Simulation summary

At the HSE06 on r²SCAN+rVV10 geometries level, rock salt AlN with C on 4.17% of the anion sites and O on 4.17% of the anion sites (stress-free, Al48C2N44O2 cell) (remark: this method missed its lab check) shows a calculated E_gap (counting any defect levels) of 5.7 eV.

According to RPBE//r²SCAN+rVV10, the reaction H(surface) + 1/2 Cl2(g) → Cl(surface) + 1/2 H2(g) on (2×1)-reconstructed Ge(100) with one H on every dimer atom after H→Cl exchange of 3.1 per nm² (1.28 nm² cell) (remark: r2SCAN+rVV10 missed its lab check on metals) has an average ΔE of reaction over the coverage range from zero to the present coverage of -1.43 eV.

At the ωB97X-D3(BJ) level, the gas-phase abstraction Ta(CH3)3Cl2 + O → Ta(CH2)(CH3)2Cl2 + OH shows an activation entropy ΔS‡ at 298 K and 1 bar (triplet pathway, relative to isolated reactants) of -111.4 J/(mol K) and a ΔE_ZPE (triplet TS minus separated reactants) of -11.1 kJ mol⁻¹.

At the r²SCAN + T-matrix level, the As_O defect in monoclinic hafnium oxide (threefold O site, charge +1, As relaxed off the site, like an interstitial beside a vacancy) (remark: not checked against measurements; the defect's scattering is probably a little low; a charged defect's resonance can depend on the cell's size; the host's anharmonic force constants fit less well than usual) shows a lowest-lying phonon scattering resonance frequency, phase-shift derived, sharp or broad of 2.0 THz.